Simulation summary

compound, theory, remark, energy of the surface-bond-breaking configuration relative to the lowest-energy intact configuration [eV]
6-atom Mn cluster on the bare GaAs(110) surface, r²SCAN+rVV10, "this method missed its lab check; reactions weren't searched for, so a lower one may exist", -0.17
"a 5-atom Al cluster on θ-TaN(0001), with a full layer of NH in the places of the next N", PBEsol, "an idealized termination; the same calculation in r2SCAN+rVV10 missed its lab check; reactions weren't searched for, so a lower one may exist", -1.78
Pd4 adsorbed on single-layer 1T-HfS2, r²SCAN+rVV10, "this method missed its lab check; reactions weren't searched for, so a lower one may exist", 0.07